DFT results

solid Tm(C17H29)2(BH4) (C17H29 has SMILES CC(C)(C)c1cc(C(C)(C)C)[c-](C(C)(C)C)c1), crystalline molecular solid, C2/c symmetry, primitive-cell Z = 2 / rev-vdW-DF2 / ⟨Tm–C⟩ 2.644 Å / ⟨Tm–B⟩ 2.613 Å / shortest H···H contact between neighboring molecules 2.04 Å / shortest B···H contact between neighbouring molecules 2.84 Å / shortest C···H contact between neighbouring molecules 2.95 Å